Simulation summary

Al2Cu3In3Ni2 [No. 8] | DFT (PBEsol) | volume: 15.1 Å^3/atom
Cu4Pd4Pt [No. 139] | DFT (PBEsol) | volume: 13.3 Å^3/atom